Simulation summary

According to r2SCAN+D3(BJ)-ATM, ordered AlP0.2As0.6Sb0.2 in R3m, #160 has a me* of 0.33 m_e.

According to LAK, Na4GaBr5 in I4/m, #87 has a me* of 0.47 m_e.

According to rSCAN, GaAlS2Se in Cm, #8 (remark: doubtful) has a me* of 0.26 m_e.

According to r2SCAN+SOC, ordered AgIn0.5Ga0.5Se2 in I-42m, #121 (remark: doubtful: the gap is so narrow that the bands may be inverted) has a me* of 0.05 m_e.

At the r2SCAN+D3(BJ) level, CuAgCdSnS2Se2 in P1, #1 (remark: doubtful: the gap is so narrow that the bands may be inverted) shows a me* of 0.05 m_e.

According to rev-vdW-DF2, AuBS2 in I-42d, #122 has a me* of 0.21 m_e.

At the TM level, Sr2ZnTe2F2 in P-4m2 shows a me* of 0.26 m_e.

According to GLLB-SC, Ga4Te3Se in P3m1 (remark: doubtful) has a me* of 0.16 m_e.

According to mBEEF, Cu2CdSiS2Se2 in Fmm2 has a me* of 0.19 m_e.

At the GGA-PBEsol level, Y2W2S9 in P-1, #2 shows a me* of 0.60 m_e.

At the GGA-PBEsol level, barium orthostannate in Fddd, #70 shows a me* of 0.40 m_e.

At the SOGGA level, potassium hexachlorostannate in P-3m1, #164 shows a me* of 0.57 m_e.

At the GGA-PBEsol level, Sr2ZrSnO6 in C2/m, #12 shows a me* of 0.51 m_e.

According to r²SCAN, Rb2AcYTe4 in P2/m, #10 (remark: doubtful) has a me* of 0.52 m_e.

At the r2SCAN+D3(BJ)-ATM level, RbHgInBr6 in P312, #149 shows a me* of 0.50 m_e.

At the HSE level, HfPtS2Se2 in C2/m, #12 shows a me* of 0.28 m_e.

According to LDA, BaTiN2 in P4/nmm, #129 (remark: doubtful) has a me* of 0.19 m_e.

At the SCAN level, Ca2AlBiO6 in I4/m, #87 shows a me* of 0.41 m_e.

At the WC level, CaMg2PAs in P3m1, #156 shows a me* of 0.38 m_e.

According to r2SCAN+D3(BJ)-ATM, NaIrS2 in R3m, #160 has a me* of 0.37 m_e.

At the WC level, BaLuO6Cl in P312, #149 shows a me* of 0.59 m_e.

According to SCAN+rVV10, FrRbCuAgTe2 in C2/m has a me* of 0.08 m_e.

According to GGA-PBEsol, HfZrN2O in I4mm, #107 (remark: doubtful) has a me* of 0.32 m_e.

At the r²SCAN level, In2GaAl2Sb5 in Imm2 shows a me* of 0.06 m_e.

At the HISS level, RbKPb2S3 in Cm, #8 shows a me* of 0.72 m_e.

According to rVV10, ordered LaSe0.75S0.25At in Cm, #8 has a me* of 1.76 m_e.

According to optB86b-vdW, ordered SnS0.25Se1.75 in P3m1, #156 has a me* of 0.32 m_e.

According to rev-vdW-DF2, ordered LiMg0.5Zn0.5As in P-4m2, #115 has a me* of 0.09 m_e.

According to r²SCAN, NaK2TlBr4 in Cmmm, #65 has a me* of 0.73 m_e.

At the r²SCAN level, Cs2RbK3TeS2Se3 in P1, #1 shows a me* of 0.43 m_e.

According to LDA, Cs2AgTlCl2F4 in I4/mmm has a me* of 0.55 m_e.

At the rVV10 level, YHBrI in R3m, #160 shows a me* of 0.98 m_e.